Simulation summary

formula, space group, case, theory, remark, migration barrier for diffusion along [001] (without zero-point energy) [eV], migration barrier for diffusion along [001] (with zero-point energy from r2SCAN) [eV]
molybdenum phosphide (MoP), "P6̄m2, No. 187", Bᵢ migration, RPBE on rescaled r2SCAN geometries, not checked against measurements, 0.74, 0.71
molybdenum carbide (Mo₂C), "Pbcn, No. 60", "Sᵢ migration, in its equilibrium configuration S kicks out a host C atom and occupies its site", r2SCAN+rVV10 on rescaled r2SCAN geometries, "not checked against measurements; the lowest interstitial has a host atom off its site, which may take a high barrier to reach; in the undisturbed crystal it would dissolve less, bind to vacancies more strongly and perhaps move faster; reaching this path from the most stable site may cost more", 1.18, 1.16
iridium oxide (IrO₂), "P4₂/mnm, No. 136", Pᵢ migration, PBEsol on rescaled r2SCAN geometries, not checked against measurements; reaching this path from the most stable site may cost more, 1.53, 1.45